formula & symmetry & case & method & result \\
\hline
chalcopyrite CuBSe2 & - & - & r2SCAN+rVV10 & bulk modulus B 101 GPa \\
Ti4Nb3Mo2 & P-1 & (012) surface & r²SCAN & WF 4.29 eV \\